HSE06+D3(BJ) run on 1T-platinum diselenide, neutral interstitial Pt, 27-atom simulation cell finished: mean density of states in a window of roughly ±0.4 eV centred on EF = 0.225 states/eV per atom
DFT-PBEsol run on CoRh2W (space group Ama2, No. 40) finished: mean density of states in a window of roughly ±0.2 eV centred on EF = 0.700 states/eV per atom, spin polarization near the Fermi level = -0.58 %, shear modulus (VRH average) = 148.8 GPa, isotropic Young's modulus in the Voigt–Reuss–Hill (VRH) scheme = 383.6 GPa, largest atomic spin magnetic moment = 0.635 Bohr magnetons, Poisson's ratio (Voigt–Reuss–Hill average) = 0.289
BEEF-vdW run on TiRu4Ge3 (space group I4/mmm) finished: mean density of states in a window of roughly ±0.2 eV centred on EF = 0.140 states/eV per atom
DFT-PBEsol run on Ir3PtAl4 (space group P4/mmm), (110) surface, 6.2 Å film finished: workfunction = 5.03 eV
r2SCAN+SOC run on CuRu4Ti5 (space group P4/m, No. 83) (remark: doubtful: it includes the strain energy of another functional's geometry) finished: formation enthalpy = -0.67 eV/atom
hybrid DFT (HSE06) run on Lu7YC3N (space group Cm, No. 8) finished: average volume per atom = 20.6 Å³ per atom
r2SCAN+rVV10 run on ordered In0.625Ga0.125Al0.25As (space group Amm2, No. 38) finished: directional harmonic mean hole mass ⟨1/mh*⟩⁻¹ = 0.120 m_e, energy relative to the composition-weighted average of In3AlAs4 and Ga3AlAs4 in their I-42m forms = 11.52 meV/atom
HSE12s run on Cr3Hf2Si (space group P63/mmc, No. 194), La-for-Hf substitution, site fraction 1/12 finished: mean density of states in a window of roughly ±0.4 eV centred on EF = 0.617 states/eV per atom
optB88-vdW run on Sn2AsTe (space group P-3m1, No. 164), neutral missing Sn atom (next to 6 As), pure-element reservoirs, 36-atom supercell (remark: doubtful: it includes the strain energy of another functional's geometry) finished: formation enthalpy = 1.00 eV
optB88-vdW run on Cs2WBr6 (space group Fm-3m), (111) surface, 6.1 Å film finished: mean density of states in a window of roughly ±0.2 eV centred on EF = 1.523 states/eV per atom
PET-OMat-S (machine-learned potential) run on InHf4N (space group P2/m, No. 10) finished: bulk modulus K = 124 GPa
DFT (LDA) run on Sn2AuNi (space group Pmmn, No. 59), (100)-oriented surface, 7.7 Å thick finished: workfunction = 4.64 eV
hybrid DFT (HSE06) run on Ge7SSe5Te (space group Cm, No. 8), neutral interstitial Ge, pure-element reservoirs, 42-atom supercell (remark: doubtful: it includes the strain energy of another functional's geometry) finished: formation enthalpy = 2.58 eV
DFT-PBEsol run on Al2Ca3Si2 (space group Immm, No. 71), (010)-oriented surface, 11.1 Å thick finished: mean density of states in a window of roughly ±0.2 eV centred on EF = 0.426 states/eV per atom
DFT (r2SCAN) run on Cu2Pd5Sb (space group Fmmm, No. 69), Pb-for-Sb substitution, site fraction 1/4 finished: a = 9.284 Å, lattice constant b = 9.275 Å, unit-cell edge length c = 11.29 Å, average of the 10 shortest interatomic distances from the doping site = 2.792 Å, volume change per atom = 0.686 %
AM05 run on rhombohedral indium oxide (remark: doubtful: it includes the strain energy of another functional's geometry) finished: formation enthalpy = -1.56 eV/atom; vs experimental value: formation enthalpy = -925.92 kJ/mol, or -1.9193 eV/atom (α, 298 K)
MS-PBEl run on Bi2Rh3S2 (space group I213, No. 199), Se-for-S substitution, site fraction 1/8 (remark: doubtful: it includes the strain energy of another functional's geometry) finished: ΔE_sub = 0.05 eV
DD-PBE0 run on ordered Mg0.5Cd0.5Sn2O3 (space group Cm, No. 8), neutral missing O atom (next to 1 Mg and 3 Sn), 36-atom simulation cell finished: calculated widest DOS gap near the Fermi level EF = 1.496 eV, calculated E_LUMO − E_HOMO = 1.496 eV
DFT (r2SCAN) run on HgCdAgBSe4 (space group I-4, No. 82) (remark: doubtful: two programs disagree under PBEsol) finished: unit-cell edge length c = 11.41 Å
DFT (r2SCAN) run on HgMnK2Cl6 (space group P-1, No. 2), (110)-oriented surface, 3.6 Å thick (remark: not the ground state; doubtful: the cells may differ in a second way, such as a distortion that only some of them made, so their differences needn't come from the stated change) finished: calculated bandgap = 1.79 eV
hybrid DFT (HSE06) run on PtCo2Fe (space group I-4m2, No. 119), (100)-oriented surface, 5.4 Å thick (remark: doubtful: it includes the strain energy of another functional's geometry) finished: surface energy per unit area = 1.69 J/m²
DFT (r2SCAN) run on magnesium oxide (space group Ibam, No. 72), F-for-O substitution (site 1 of 3), site fraction 1/24 finished: a = 6.132 Å, lattice constant b = 21.46 Å, unit-cell edge length c = 4.173 Å, average of the 5 shortest interatomic distances from the doping site = 2.157 Å, volume change per atom = 1.233 %
DFT (r2SCAN) run on PbCd3SSe3 (space group Pmm2), Sn substituting for Pb, 1 in 4 finished: ΔE_sub = 0.62 eV
SOGGA run on Ni6Cu5Al (space group Immm), Ag substituting for Cu (site 3 of 3), 1 in 15 finished: mean density of states in a window of roughly ±0.4 eV centred on EF = 1.144 states/eV per atom
r2SCAN+D3(BJ)-ATM run on TiNa2TeO6 (space group R-3, No. 148) finished: directional harmonic mean hole mass ⟨1/mh*⟩⁻¹ = 2.413 m_e
DFT-PBEsol run on ZrScN2 (space group P4/mmm, No. 123), (110)-oriented surface, 9.0 Å thick finished: calculated bandgap = 0.00 eV
DFT (r2SCAN) run on AlCu3Pt (space group R3m, No. 160), neutral missing Cu atom (next to 3 Al, 6 Cu and 3 Pt), pure-element reservoirs, 35-atom supercell finished: formation enthalpy = 0.98 eV
r2SCAN+SOC run on La2PdSi3 (space group P6/mmm), neutral Pd-on-La antisite (next to 12 Si), 24-atom cell finished: mean density of states in a window of roughly ±0.4 eV centred on EF = 0.422 states/eV per atom
DFT (LDA) run on Sn2Si7C (space group R3m, No. 160), (11-20)-oriented surface, 7.7 Å thick finished: surface energy per unit area = 1.39 J/m²
HSEsol run on ordered W1.5Mo0.5Cr (space group P4/mmm, No. 123), (101)-oriented surface, 11.6 Å thick finished: mean density of states in a window of roughly ±0.2 eV centred on EF = 0.556 states/eV per atom
SevenNet-l3i5 (machine-learned potential) run on SrCe2Au6Ge6 (space group Fmmm) (remark: doubtful: the cell and its end members may not have kept one structure) finished: energy relative to the composition-weighted average of CeAu2Ge2 and SrAu2Ge2 in their I4/mmm forms = 0.948 meV/atom
DFT (r2SCAN) run on Al6Ga2Ag3 (space group R-3m, No. 166), In-for-Al substitution (next to 9 Al and 3 Ga), site fraction 1/24 (remark: doubtful) finished: mean density of states in a window of roughly ±0.4 eV centred on EF = 0.309 states/eV per atom